{"formula": "Ta(CH3)2Cl2 adsorbed on Al-terminated Al3Ta(110)", "xc": "r²SCAN+rVV10//rev-vdW-DF2", "remark": "the same calculation in rev-vdW-DF2 missed its lab check", "formation energy (against Ta(s), CH4(g), HCl(g) and H2(g)) [eV]": -2.06}
{"formula": "SiF₂ on an isolated monolayer of MoS₂", "case": "not dissociated, surface concentration 0.72E14 cm-2", "xc": "RPBE-D3//r²SCAN+rVV10", "remark": "not checked against measurements", "adsorption energy (negative if bound) [eV]": -0.36}
{"formula": "CH₂OH on Al/Sc-terminated Al₃Sc(111)", "xc": "rev-vdW-DF2", "net Bader charge on the adsorbate [e]": -0.73, "work function change on adsorption (one adsorbate per 1.16 nm²) [eV]": -0.39, "highest harmonic wavenumber of the adsorbate [cm-1]": 3614}
{"formula": "an O vacancy near the interface of amorphous Al2O3 on amorphous InGaZnO4", "case": "1.6 Å into the amorphous InGaZnO4 from interface 2, at a site bonded to 2 In + 2 Zn, Fermi level at the VBM of amorphous InGaZnO4, against O2 molecules", "xc": "r2SCAN", "remark": "one site in one model; includes a wider rearrangement of the stack; not checked against measurements", "formation energy (charge +1) [eV]": 2.40}
{"formula": "amorphous HfF₄", "case": "reaction Hf* + F* + CH4(g) → Hf(CH3)* + HF(g) at a top Hf atom (originally bonded to 6 F), 1.39 nm² surface cell", "xc": "ωB97M-V//r²SCAN+rVV10", "remark": "not checked against measurements; one site of one small amorphous model", "reaction energy of the ligand's uptake [eV]": 2.27}
{"formula": "clean InN(112̄0) surface", "case": "reaction Sc (adatom) + In (top layer) → Sc (top layer) + In (adatom) (incorporation of an adatom), 1.40 nm² surface cell", "xc": "rev-vdW-DF2//r²SCAN+rVV10", "remark": "not checked against measurements", "incorporation energy (negative if favourable) [eV]": -3.42}
{"formula": "otherwise H-covered 4H-SiC(0001) with bilayer steps", "case": "reaction GeH4(g) → GeH3* + H* (dissociative adsorption; GeH3 goes to the C atom and H to the Si atom) at an atom of a step's edge and a top atom bonded to it (bare C and bare Si), 2.62 nm² cell", "xc": "transition-state theory on HSE06-D3(BJ)//r²SCAN+rVV10", "remark": "r2SCAN+rVV10 missed its lab check on barriers", "log10 of the rate of crossing the barrier in s⁻¹ (from the gas at 1 Torr, per free site, 1100 °C)": 3.7, "log10 of the rate of crossing the barrier in s⁻¹ (from the gas at 1 Torr, per free site, 1350 °C)": 3.6, "log10 of the rate of crossing the barrier in s⁻¹ (from the gas at 1 Torr, per free site, 1600 °C)": 3.5, "log10 of the rate constant of crossing the barrier in s⁻¹ (from the adsorbed state, 1100 °C)": 10.9, "log10 of the rate constant of crossing the barrier in s⁻¹ (from the adsorbed state, 1350 °C)": 11.0, "log10 of the rate constant of crossing the barrier in s⁻¹ (from the adsorbed state, 1600 °C)": 11.1}
{"formula": "gaseous SiF3(dmp)", "case": "name: (3-dimethylaminopropyl)trifluorosilane", "xc": "ωB97X-D3(BJ)", "C-Si-N angle [degrees]": 83, "smallest F-Si-F angle [degrees]": 96, "largest F-Si-F angle [degrees]": 114, "smallest F-Si-N angle [degrees]": 82, "largest F-Si-N angle [degrees]": 178}
{"formula": "1,3-CHD_ads → cyclo[CH₂CHCHCHCHCH]_ads + H_ads on the (0001) facet of Co", "case": "chd: 1,3-cyclohexadiene", "xc": "harmonic transition-state theory on r²SCAN+rVV10//rev-vdW-DF2", "remark": "the same calculation in rev-vdW-DF2 missed its lab check on barriers", "log10 of the forward rate constant in s⁻¹ (200 °C)": 13.0, "log10 of the forward rate constant in s⁻¹ (300 °C)": 13.0, "log10 of the forward rate constant in s⁻¹ (400 °C)": 13.0, "log10 of the backward rate constant in s⁻¹ (300 °C, per site at unit coverages)": 7.3, "log10 of the reaction probability per collision from the gas (300 °C)": 0.0}
{"formula": "gas-phase reaction SbMe3 + H2O → SbMe2(OH) + CH4", "xc": "ωB97M-V//PBE0-D3(BJ)", "remark": "not checked against measurements; the barrier from the reactants' complex may be much higher", "activation enthalpy at 298 K (one step, from separated reactants) [kJ/mol]": 175.7, "Gibbs energy of activation at 298 K and 1 bar (one step, from separated reactants) [kJ/mol]": 218, "Gibbs energy of activation at 500 K and 1 bar (one step, from separated reactants) [kJ/mol]": 247, "Gibbs energy of activation at 700 K and 1 bar (one step, from separated reactants) [kJ/mol]": 276}
{"formula": "the gas-phase reaction GaH2Ph → GaH2 + Ph", "xc": "a collision-limit estimate on r²SCAN-D4//PBE0-D3(BJ)", "remark": "not checked against measurements", "log10 of an upper bound on the high-pressure rate constant in s⁻¹ (200 °C)": -18.8, "log10 of an upper bound on the high-pressure rate constant in s⁻¹ (300 °C)": -12.3, "log10 of an upper bound on the high-pressure rate constant in s⁻¹ (400 °C)": -7.8}
{"formula": "Si(100) (2×1) reconstructed surface with every dimer atom capped by one H", "case": "MoCl5 adsorbed on a full inhibitor layer of butylphosphonic acid (bound by BuPO3H2 + H* → PC4H10O3* + H2; 5.1 per nm²), 1.18 nm² supercell", "xc": "HSE06-D3(BJ)//r²SCAN+rVV10", "remark": "not checked against measurements; its electronic state is in doubt", "molecular adsorption energy (negative if bound) [eV]": -0.58}
{"formula": "polar orthorhombic (Pca21) ZrO₂ with Y on 6.25% of the cation sites and F on 3.12% of the anion sites", "case": "fully relaxed, single Zr₃₀Y₂O₆₂F₂ SQS", "xc": "PBEsol", "remark": "not checked against measurements", "mean optical permittivity": 5.37}
{"formula": "a bilayer of α-In2Se3-type In2S3 (fourfold side down) on α-In2Se3-type In2S3 (fourfold side up) midway between AcBbA BcCaB and AcBbA CaAbC stacking", "case": "sites lettered from the bottom, anions in capitals, in an applied vertical field D/ε0, positive upward, atoms held fixed", "xc": "rev-vdW-DF2", "remark": "not checked against measurements", "energy relative to AcBbA BcCaB stacking at -2 V/nm [meV per unit cell]": 19.91, "energy relative to AcBbA BcCaB stacking at -1 V/nm [meV per unit cell]": 20.02, "energy relative to AcBbA BcCaB stacking at -0.4 V/nm [meV per unit cell]": 20.08, "energy relative to AcBbA BcCaB stacking at 0 V/nm [meV per unit cell]": 20.11, "energy relative to AcBbA BcCaB stacking at 0.4 V/nm [meV per unit cell]": 20.14, "energy relative to AcBbA BcCaB stacking at 1 V/nm [meV per unit cell]": 20.18}
{"formula": "substitutional Hf on the Ta site in amorphous Ta₂N", "case": "avg. over sites", "xc": "r2SCAN", "remark": "a learned potential made the glass", "Bader charge of Hf [e]": 1.57, "Bader volume of Hf [Å³]": 13.0, "magnetic moment of Hf [μB]": 0.0, "distance from Hf to its nearest atom [Å]": 2.13}
{"formula": "the gas-phase ion-pair formation e⁻ + ScCl2I → ScClI⁺ + Cl⁻ + e⁻", "xc": "CCSD(T)//ωB97X-D3(BJ)", "remark": "not checked against measurements", "thermochemical threshold energy at 0 K [eV]": 8.72}